At the HSE06 hybrid DFT level, Lu3AlC2F4 (space group Cm) (on the lattice of Lu3ScC2F4) shows a theoretical smallest direct gap of 2.606 eV.